V2Se3(0 1 0) slab in No. 11, 6.5 Å thick | GGA-PBEsol | surface energy 0.9 J/m²
Pd2Ni in I4/mmm, (001) surface, 10.9 Å film | MEAM (force field) | surface energy 1.6 J/m²
WRh2(0 0 1) slab in No. 141, 11.5 Å thick | r²SCAN | surface energy 3.4 J/m²
MnPt7Si2(1 0 0) slab in No. 139, 3.9 Å thick | HSE12s (remark: not the ground state; doubtful: it includes the strain energy of another functional's geometry) | surface energy 1.9 J/m²
ZrS in P4/nmm, (100) surface, 8.9 Å film | PET-OMAD-S (machine-learned potential) | surface energy 1.4 J/m²
RuRh2Co2Al5(0 1 0) slab in No. 8, 4.1 Å thick | r²SCAN | surface energy 2.3 J/m²
Li3SmBi2 in P-3m1, (11-20) surface, 9.4 Å film | SevenNet-0 (machine-learned potential) | surface energy 0.6 J/m²
La4Sc(1 0 1) slab in No. 139, 10.7 Å thick | r²SCAN | surface energy 0.9 J/m²
Co5Ga4Al(1 1 0) slab in No. 123, 8.0 Å thick | r²SCAN (remark: doubtful: it includes the strain energy of another functional's geometry) | surface energy 1.8 J/m²
L21 TiCo2Ge(1 1 0) slab, 8.2 Å thick | DFT-LDA (remark: doubtful: it includes the strain energy of another functional's geometry) | surface energy 2.1 J/m²
Mg2PtAg3O6(1 0 0) slab in No. 12, 7.6 Å thick | HSE (remark: doubtful: it includes the strain energy of another functional's geometry) | surface energy 0.9 J/m²
Mg2Pb3S3Se2(11-20) slab in No. 166, 6.0 Å thick | PET-MAD-S 1.6 (machine-learned potential) | surface energy 0.6 J/m²